Q: What does DFT (PBEsol) give for Cu2ZnSnSe2S2 (space group Cmm2, orthorhombic)?
A: The longitudinal speed of sound in a polycrystal is 4.547 km/s, the transverse speed of sound in a polycrystal is 2.272 km/s and the elastic Debye temperature is 275.1 K.

Q: What does DFT (r2SCAN) give for NiAg2In (space group I4/mmm, tetragonal) (at the lattice parameters of AuAg2In)?
A: The lowest optical phonon at the zone centre (negative if imaginary) is 55.64 cm⁻¹.

Task: estimate the HSE06+BSE result for Sr2GeO4 (space group I4/mmm) (+1% biaxial strain in the (001) plane).
Answer: refractive index at 589 nm with excitons 2.047

Q: What does DFT (LDA) give for ordered Zn0.5Cd0.5S0.25Se0.25Te0.5 (space group Fmm2, orthorhombic)?
A: The formation energy is -0.41 eV per atom.